Ba2SrO3 (Cmcm)
functional: DFT-LDA
volume: 18 Å³ per atom

CaTlSbBr2Cl4 (C2), -3% uniaxial strain along [001]
functional: MACE-MPA-0 (machine-learned potential)
energy relative to the unstrained cell: 1.063 meV/atom
uniaxial stress, positive in tension: -0.306 GPa